hcp Ir (space group P63/mmc), -1% biaxial strain in the (0001) plane by DFT-PBE => lowest q = 0 optical phonon frequency ν_opt (minus sign if imaginary) 118.0 cm^-1